Simulation summary

DFT-r2SCAN gives Ti4Ni9Pd3 in Amm2 a volume of 12.3 Å³ per atom.